compound, space group, system, theory, remark, result
"oxygen-deficient ferroelectric o-phase ZrO₂ (Pca2_1), uncompensated, O-site vacancy fraction 1.56%", -, "Zr₃₂O₆₃ supercell, cell shape and volume relaxed to zero stress", r²SCAN+rVV10, not checked against measurements, lattice constant a 5.270 Å; lattice constant b 5.061 Å; lattice constant c 5.074 Å
oxygen vacancy (V_O) in the vicinity of the SiO₂/Si(001) interface, -, "0.0 Å into the Si from interface 1, total charge 0, reaction: Si-Si + HF → Si-F + H-Si", RPBE, "one path at one site in one model; an end point may not be fully relaxed; more than one step, with one saddle converged; the path dips below its start; the reactants have a lower arrangement; not checked against measurements", forward barrier 1.48 eV
a-SiO₂ surface at a coverage of 4.1 OH/nm², -, "band of the Si-O stretch of OH bonded to Si (mixed with the motion of the slab's own bonds; symmetric Si-O stretch of OH bonded to Si; 4 modes per cell) at the reacting site before the step O-H* + HfCl4 → O-HfCl3* + HCl, slab model with a cell area of 1.5 nm²", r²SCAN+rVV10, "not checked against measurements; one small patch, and a learned potential made the glass", "infrared intensity (per cell, field normal to the surface) 250 km/mol"
amorphous InGaZnO4 of low density (4.75 g/cm³), -, "O atom (bonded to 2 Ga and 1 Zn; 3.44 Å from the defect) at interstitial H (charge -1; as a hydroxyl; nearest metals Ga at 2.6 Å, In at 2.9 Å, In at 3.0 Å, Ga at 3.8 Å and Zn at 3.8 Å)", DFT-r2SCAN, "not checked against measurements; a learned potential made the glass; metals trap two of the electrons, and in HSE06 such forms are almost never as stable as charge +1; without the cell's charged background, about 0.2 eV higher per unit of positive charge; with the core hole its sign may differ", initial-state O 1s binding-energy shift (relative to its element's mean in the defect-free film) 0.85 eV; initial-state O 1s binding-energy shift (relative to the same atom without the defect) -0.39 eV
HfF₄ (100) surface, -, "reaction HfCl* + F* + SiCl4(g) → HfCl2* + SiFCl3(g) at a top Hf atom (originally bonded to 6 F), in-plane supercell area: 1.52 nm2", HSE06-D3(BJ)//r²SCAN+rVV10, not checked against measurements; a state may be metastable, reaction energy of the ligand's uptake -0.17 eV
"fluorinated bixbyite In2O3(111), with 3.4 F per nm²", -, "reaction In* + 3 F* + HBr(g) → In vacancy + InF2Br(g) + HF(g) at a top In atom (originally bonded to 3 O and 3 F), 1.78 nm² cell", ωB97M-V//r²SCAN+rVV10, r2SCAN+rVV10 missed its lab check on which materials etch, overall reaction energy per atom removed 5.77 eV
clean TiN(100) slab, -, "F atom (bonded to Ti of the surface; one of 3 alike) of reacted NF3 (split into N (on N and Ti) and 3 × F (on Ti)), at a coverage of 0.86/nm²", RPBE ΔSCF on r²SCAN+rVV10 geometries, "its lab check passed, but had no case like this; other products may be lower", "core-level F 1s binding energy (from the Fermi level, calibrated to one measured line) 683.90 eV"
InMe3 adsorbed on bare monoclinic ZrO2(-111), -, "molecular adsorption, coverage 0.75 nm⁻²", HSE06-D3//r²SCAN+rVV10, not checked against measurements, adsorption energy (negative if bound) -1.62 eV
amorphous indium gallium zinc oxide with an atomic ratio of In:Ga:Zn = 2:1:1, -, "Ga atom (bonded to 4 O; 3.05 Å from the defect) at interstitial H (charge -1; as a hydroxyl; nearest metals Ga at 2.5 Å, Ga at 2.6 Å, In at 2.8 Å, Ga at 3.1 Å and Ga at 3.1 Å)", DFT-r2SCAN, "not checked against measurements; a learned potential made the glass; it may ionize in a larger cell; metals trap two of the electrons, and in HSE06 such forms are almost never as stable as charge +1; includes a lasting rearrangement of the glass; without the cell's charged background, about 0.2 eV higher per unit of positive charge; with the core hole its sign may differ", initial-state Ga 1s binding-energy shift (relative to its element's mean in the defect-free film) 0.04 eV; initial-state Ga 1s binding-energy shift (relative to the same atom without the defect) -0.03 eV
reaction CHBrI⁺(g) → CBrI⁺(g) + H(g), -, -, ωB97M-V//ωB97X-D3(BJ), not checked against measurements, dissociation energy at 0 K 4.37 eV
a-Si₃N₄ with 4.3 NH₂/nm² and 4.3 NH/nm², -, "reaction N-H* + HfCp(NMe2)3 → N-Hf(C5H5)(NMe2)2* + HNMe2 (HfCp(NMe2)3 = (cyclopentadienyl)tris(dimethylamido)hafnium) at a full inhibitor layer of acetic acid (bound by AcOH + NH2* → C2H3O2* + NH3; 4.3 per nm²), 1.16 nm² periodic slab model", ωB97M-V//r²SCAN+rVV10, "not checked against measurements; from a constrained structure, not a true saddle; its edge-sharing tetrahedra may be unusually reactive; one patch of a glass that a learned potential made; the slab has a lower form", "transition-state energy (relative to the separated reactants) 0.89 eV; activation barrier (from the adsorbed state) 1.89 eV; shift of the transition-state energy by the inhibitor (inhibited less uninhibited surface, each at its best site) 1.44 eV"
Ru(acac) adsorbed on Ru(10-15), -, acac: acetylacetonate, RPBE//rev-vdW-DF2, the same calculation in rev-vdW-DF2 missed its lab check, "formation energy (against Ru(s), CH4(g), H2O(g) and H2(g)) 5.77 eV"
clean Si(001)-2×1, -, "band of the rock of SiH3 bonded to Si (2 modes per cell) at the reacting site after the step SiH4(g) → SiH3* + H* (at the two atoms of one dimer (bare Si and bare Si)), 2.4 nm² cell", r²SCAN+rVV10, "not checked against measurements; this method's intensities are noisy on Si and Ge, and weak ones by twofold or more; the product may have lower forms", "infrared intensity (per cell, field normal to the surface) 0.7 km/mol"
gas-phase dissociation AlF3(NCMe) → AlF3 + MeCN, -, NCMe: acetonitrile, PBE0-D3(BJ)//ωB97X-D3(BJ), not checked against measurements, bond dissociation energy at 0 K 1.37 eV
"antipolar orthorhombic (Pbca) Hf0.5Zr0.5O2 with Al on 6.25% of the cation sites, Ce on 3.12% of the cation sites and compensating vacancies on 1.56% of the O sites", -, "stress-free, one quasi-random Zr15Hf14Al2CeO63 cell", DFT (LDA), not checked against measurements, shortest edge of the pseudocubic cell 4.968 Å; middle edge of the pseudocubic cell 5.003 Å; longest edge of the pseudocubic cell 5.170 Å
the reaction Mo(CH2CHCH2)Cp(CO)2* → MoCp(CO)2* + CH2CHCH2* on Mo(110) precovered with 11.4 H per nm², -, 1.75 nm² cell, r²SCAN+rVV10//rev-vdW-DF2, "the same calculation in rev-vdW-DF2 missed its lab check on clean surfaces' barriers; the path may rise further; only an estimate, as no saddle converged", energy of the transition state relative to the gas-phase reactant -3.57 eV
monoclinic HfO2, P21/c, "interstitial Ti, net spin 1 μB at charge +3 and 0 μB at charge +2", DFT-r2SCAN, the spin is unsure; such values missed their lab check, emission width at 0 K (electron capture at charge +3) 0.45 eV
Si vacancy (V_Si) near the interface of a coherent Si₀.₇₅Ge₀.₂₅ film on Si(001), -, "7.5 Å into the Si from interface 1, at a site bonded to 4 Si", TASK, one site in one model; shallow levels aren't counted, stable charge with the Fermi level at the VBM of Si0.75Ge0.25 0.00 e; stable charge with the Fermi level at the CBM of Si0.75Ge0.25 -2 e
aqueous cleavage of the B-N bond of B(OH)2-NHBH2 (a cluster model of boron nitride) by water (helped by H3PO4), -, "3 extra explicit H2O, [etchant] = 1 M, associative pathway", ωB97M-V/SMD//B3LYP-D4, this method missed its lab check, electronic energy of the reactant complex relative to the separated reactants -33.7 kJ/mol; electronic energy of the first transition state relative to the separated reactants (B-O forms) 2.1 kJ/mol; electronic energy of the first intermediate relative to the separated reactants (adduct) -6.9 kJ/mol; electronic energy of the second transition state relative to the separated reactants (2 H transfers) 44.9 kJ/mol; electronic energy of the second intermediate relative to the separated reactants (adduct) 0.7 kJ/mol; electronic energy of the third transition state relative to the separated reactants (B-N breaks) 1.2 kJ/mol
aqueous-phase scission of the silicon–germanium bond in SiH₃-GeH₃ (a molecular model for SiGe) by the HF₂⁻ ion, -, "3 extra explicit H2O, [etchant] = 1 M, associative pathway", LC-ωPBE-D3(BJ)/SMD//B3LYP-D4, this method missed its lab check; ωB97M-V's barriers for Ge and SiGe are far above those from measured etch rates, "Gibbs energy barrier at 25 °C (largest rise from the reactants or any minimum reached first) 93.9 kJ/mol; log10 of the Eyring rate per bond in s⁻¹ (25 °C, 1 mol/L of etchant) -3.7"
"the aqueous cleavage of the Zn-O bond of Zn(OH)(H2O)2-OZn(OH)(H2O)2 (a cluster model of an oxide of In, Ga, Zn or Sn, such as IGZO or ITO) by HCl", -, "3 further explicit waters, etchant at 1 mol/L, its parts already together, a path on which the metal first binds the new group", LC-ωPBE-D3(BJ)/SMD//B3LYP-D4, "this method missed its lab check; the change with temperature is unreliable; the metal has fewer neighbors than in many solids, so may react far more easily than its film; the metal may hold too few waters; ωB97M-V's barriers on metals are below measured ones; forms with a further bridge, which can be much lower, were left out", "log10 of the Eyring rate per bond in s⁻¹ (80 °C, 1 mol/L of preassociated etchant) 5.9"
zinc blende GaN with Zn on 25% of the cation sites and Ti on 25% of the cation sites, -, "stress-free, one quasi-random Ga24Zn12Ti12N48 cell", DFT-r2SCAN, not checked against measurements, energy relative to the wurtzite phase 23.5 meV per formula unit
"SiClOCH(CH₃)₂_ad → SiOCH(CH₃)₂_ad + Cl_ad on TiSi₂(021) (C49 phase, Si termination, axes b > c > a)", -, -, rev-vdW-DF2, "this method missed its lab check; the surface itself rearranges; the barrier may be too low, as DFT didn't follow the whole path", activation barrier from the adsorbed reactant 0.26 eV
aqueous species VF(H₂O)₅²⁺, -, "octahedral structure, 2S + 1 = 3", B3LYP-D4/C-PCM with no outer waters, -, bond length from V to F 1.816 Å; shortest bond length from V to water 2.028 Å; longest bond length from V to water 2.074 Å